Q: What does r²SCAN give for an O atom (bonded to 1 In and 2 Ga; 3.28 Å from the defect) at interstitial H (charge +1; as a hydroxyl; nearest metals Ga at 2.3 Å, Zn at 2.5 Å, Zn at 2.7 Å, In at 2.8 Å and In at 3.5 Å) in a-InGaZnO4 obtained at a quenching rate of 270 K ps⁻¹ (remark: not checked against measurements; a learned potential made the glass; includes a lasting rearrangement of the glass; without the cell's charged background, about 0.2 eV higher per unit of positive charge; with the core hole its sign may differ)?
A: The initial-state chemical shift of the O 1s binding energy from its mean in the defect-free film is -0.19 eV and the O 1s binding energy shift in the initial-state approximation, relative to the same atom without the defect is 0.04 eV.